{"formula": "AgCd2AlS4", "sg": "I-42m", "case": "Hg substituting for Al, 1 in 4", "xc": "RS-DDH", "calculated max. energy gap near EF [eV]": 1.658, "calculated E_LUMO − E_HOMO [eV]": 0.000, "maximum local spin moment [μ_B]": 0.149}
{"formula": "tetragonal NaGaTe2", "sg": "I-42d", "case": "Si incorporated on the Ga sublattice, 1 in 8", "xc": "PBEsol", "remark": "doubtful: the moment doesn't fit the electron count, so bands are partly filled on this k-mesh", "calculated max. energy gap near EF [eV]": 1.141, "calculated E_LUMO − E_HOMO [eV]": 0.000}
{"formula": "AsSeCl", "case": "nanosheet", "xc": "HSEsol", "calculated max. energy gap near EF [eV]": 2.168, "calculated E_LUMO − E_HOMO [eV]": 2.168}
{"formula": "trigonal BaCuO6I", "sg": "P312", "xc": "TASK", "calculated max. energy gap near EF [eV]": 3.156, "calculated E_LUMO − E_HOMO [eV]": 1.003}
{"formula": "NaBa3Ru2O9", "sg": "P63/mmc", "case": "Mn substituting for Ru, 1 in 4", "xc": "HSE06", "remark": "not the ground state", "calculated max. energy gap near EF [eV]": 1.022, "calculated E_LUMO − E_HOMO [eV]": 0.000, "total spin moment per cell [μ_B]": 9, "maximum local spin moment [μ_B]": 2.232}
{"formula": "monoclinic CuAs7PS7Br", "sg": "P21/c", "case": "Se incorporated on the Br sublattice, 1 in 4", "xc": "HSE06+D3(BJ)", "calculated max. energy gap near EF [eV]": 1.546, "calculated E_LUMO − E_HOMO [eV]": 0.637, "total spin moment per cell [μ_B]": 1, "maximum local spin moment [μ_B]": 0.178}
{"formula": "V2Ti2O7", "sg": "C2/m", "xc": "HSE06", "calculated max. energy gap near EF [eV]": 2.669, "calculated E_LUMO − E_HOMO [eV]": 2.669, "maximum local spin moment [μ_B]": 1.651}
{"formula": "monoclinic CaHfSiO5", "sg": "C2/c", "case": "Ge incorporated on the Si sublattice, 1 in 4", "xc": "HSE06", "calculated max. energy gap near EF [eV]": 6.368, "calculated E_LUMO − E_HOMO [eV]": 6.368}